crystal	symmetry	case	theory	result	lab value
TlSb3S5	P2_1/c	-	DD-RSH-CAM with spin-orbit coupling	theoretical band gap 2.08 eV	-
YSi3O	P-3m1	-	r²SCAN	bulk modulus 101 GPa	-
Ta4O	I4/mmm	-	GGA-PBEsol	formation energy -0.74 eV per atom	-
Nd4Zn12PbSnGe4	Pm	(11-1) surface	r²SCAN	surface energy 0.96 J/m²	-
scandium nickel borocarbide	I4/mmm	-	r2SCAN with the coupling to phonons	Sommerfeld coefficient γ in r2SCAN 19.16 mJ/(mol K²)	-
MgTiIr2	Fm-3m	-	r²SCAN	volume 14.6 Å³ per atom	-
type-II clathrate elemental silicon	-	(100) surface	r²SCAN	surface energy 1.21 J/m²	Si (diamond, Fd-3m): surface energy 1.36 J/m² (single crystal, (100) face)
NaSi2N3	Cmc2_1	gap: HSE06, wavelength: 589, thickness: 500	r2SCAN+rVV10 with independent particles and HSE06's gap	spread of the onset of absorption between polarisations 0.16 eV; absorption coefficient at 589 nm 0.00 per μm; limiting solar efficiency of a film 500 nm thick 0.0 %; electronic permittivity by independent particles 3.72; Abbe number 48.3	-